First-principles data

Formula, Space group, Method, ΔEf [eV atom⁻¹]
BiNb₆O₁₀(AsO₄)₅, "P4̄, No. 81", r2SCAN+rVV10, -2.07
CoNi₄Al₃, "Cmmm, No. 65", r2SCAN, -0.50